Simulation summary

low-density non-crystalline InGaZnO₄ (mass density 5.24 g/cm³), O atom (bonded to 3 In and 1 Zn; 2.53 Å from the defect) at an O vacancy holding one H (charge +1; as H on metal; the missing O was bonded to 2 In and 2 Zn; nearest metals In at 2.0 Å, Zn at 2.2 Å, In at 2.2 Å, Zn at 2.3 Å and Ga at 3.4 Å) by DFT-r2SCAN (remark: such values missed their lab check; a learned potential made the glass) -> electric quadrupole coupling constant C_Q of the O-17 nucleus 2.23 MHz, quadrupole asymmetry parameter η 0.65
β-Si3N4(0001) with 6.0 Si-H and 6.0 NH per nm², reaction RuO4 → RuO4(H)* (in which the surface's Si-H bond parts, with what it took from the surface in brackets), 1.50 nm² cell by rev-vdW-DF2//r2SCAN+rVV10 (remark: r2SCAN+rVV10 missed its lab check on barriers; an electron probably moves on adsorption; the path was followed in a higher electronic state) -> energy barrier with respect to the adsorbed state 0.40 eV
lone gold atom on a free-standing one-layer h-BN membrane with a 21.8° pentagon/heptagon tilt grain boundary of the B-B bonded type by HSE06+rVV10 on r2SCAN+rVV10 geometries (remark: the same calculation in r2SCAN+rVV10 missed its lab check) -> Eb at the lowest-energy site, relative to the free atom (positive = bound) 1.09 eV, energy at the top of the pass-through barrier, relative to the atom far from the sheet 3.69 eV, energy of the lowest-energy site referenced to the adatom on the pristine sheet -0.76 eV, saddle-point energy for permeation through the sheet, relative to an adatom on the pristine sheet 4.02 eV
CH₃C(CH₂)(O)C(CH₂)CH₂* + O* → CH₃C(CH₂)(O)C(CH)CH₂* + OH* on Ru(101̄1) by harmonic transition-state theory on r2SCAN+rVV10//rev-vdW-DF2 (remark: the same calculation in rev-vdW-DF2 missed its lab check on barriers) -> log10 of the forward rate constant in site⁻¹ s⁻¹ at 200 °C and unit coverages -3.1, log10 of the forward rate constant in site⁻¹ s⁻¹ at 300 °C and unit coverages -0.3, log10 of the forward rate constant in site⁻¹ s⁻¹ at 400 °C and unit coverages 1.8, log₁₀(k_−1/s⁻¹), reverse step, per site with θ = 1 for each reacting adsorbate, T = 300 °C 1.6
Cu (Fm3̄m), pair of Al atoms, each substituting for Cu,, 108-site supercell by RPBE on rescaled r2SCAN geometries (remark: the same calculation in r2SCAN missed its lab check on indium's pairs in Cu and Ag; may not be converged with the k-mesh) -> binding energy (most stable structure identified, positive for attraction and negative for repulsion) 0.013 eV
the gas-phase insertion Si2H6 + SiH2 → Si3H8 by r2SCAN-D4 on a saddle from the learned potential OrbMol-v2 (remark: not checked against measurements; DFT didn't confirm this saddle) -> relative electronic energy ΔE of the singlet TS (separated reactants as zero) -95.0 kJ mol⁻¹
the gas-phase abstraction Si(CH3)3(N(CH3)2) + H → Si(CH3)3(N(CH2)(CH3)) + H2 by ωB97X-D3(BJ) -> d(H–H) of the new bond in the second product 0.76 Å, MBO(H–H) for the new bond in product 2 1.00
Zn/Zr co-doped zinc-blende AlN (16.7% Zn and 16.7% Zr, as fractions of cation sites), stress-free, one quasi-random Al32Zn8Zr8N48 cell by r2SCAN+rVV10 (remark: not checked against measurements) -> energy above the wurtzite phase 37.0 meV per formula unit